First-principles data

Task: estimate the r2SCAN+rVV10 result for a charge-neutral 180° DW in monolayer SnS-type SiTe (wall initially placed between two atomic rows, two walls per 10-cell supercell) (remark: not checked against measurements; the wall may be at a saddle, and functionals differ widely).
Answer: wall width (from the steepest gradient between rows) 7.6 Å and peak polar displacement between the walls as a share of the uniform layer's 0.90